{"compound": "bare TiO₂ anatase (101) surface", "system": "surface Ti atom (bonded to 5 O, and to F of the adsorbate; 0.8 Å below the adsorbate-free surface's top heavy atom) beside intact adsorbed BF3, coverage 0.86 per nm²", "method": "PBEsol ΔSCF on r²SCAN+rVV10 geometries", "remark": "its lab check passed, but had no case like this; less sure for a transition metal in a compound", "Ti 2p3/2 binding energy shift relative to the substrate peak [eV]": 0.21}